Simulation summary

| Formula | Symmetry | System | Method | Remark | Result |
|---|---|---|---|---|---|
| Rb$_{2}$MnPbS$_{4}$ | I$\bar{4}$2m | - | DFT (PBEsol) | not the ground state; doubtful: it relaxed to a cell whose proportions differ from the given one's by over 8% | DOS near E$_{F}$ (about ±0.4 eV) 0.528 states/eV per atom; maximum phonon frequency at Γ (simulation cell) 361.0 1/cm; max. atomic spin moment m$_{s}$ 2.597 μ_B |
| TaO | R$\bar{3}$m | under 4 GPa pressure | r2SCAN meta-GGA | - | minimum optical phonon frequency ω$_{min}$ at the Γ point (imaginary modes negative) 207.3 1/cm |
| BaSr$_{3}$Co$_{2}$Pd$_{2}$N$_{2}$ | Fmmm | - | SevenNet-0 (machine-learned potential) | - | Debye temperature from elastic wave velocities 240.1 K |
| LiTeO3F | C2/m | - | PBEsol0 | - | computed direct band gap 5.035 eV |
| ZrMoN$_{2}$ | P$\bar{6}$ | - | DFT-LDA | - | DOS near E$_{F}$ (about ±0.4 eV) 0.213 states/eV per atom |
| ScGe | Cmcm | (001) in-plane biaxial strain of +0.8% | HSE06 hybrid DFT | - | volume 19.2 Å3/atom |
| Al4GaInPd4 | C2/m | -1% uniaxial strain along [001] | DFT (PBEsol) | - | volume 16.5 Å3/atom |
| AlInSbBi | Pmm2 | - | r2SCAN meta-GGA | - | ΔE$_{f}$ -0.13 eV per atom |
| MgLa$_{2}$N$_{2}$ | I4/mmm | - | PET-MAD-S 1.6 (machine-learned potential) | - | minimum optical phonon frequency ω$_{min}$ at the Γ point (imaginary modes negative) 100.5 1/cm |
| GaO | Imm2 | uniaxial strain ∥ [010]: +1%, transverse dimensions constant | revPBE0 | - | computed direct band gap 3.521 eV |
| Be$_{3}$Zn$_{2}$SeTe$_{4}$ | R3m | [11$\bar{2}$0] axis strained uniaxially by -0.75% | SG4 | - | volume 23.0 Å3/atom |
| AgSn$_{5}$ | Cmmm | - | HSE06 hybrid DFT | doubtful: it relaxed to a cell whose proportions differ from the given one's by over 8% | DOS near E$_{F}$ (about ±0.2 eV) 0.423 states/eV per atom |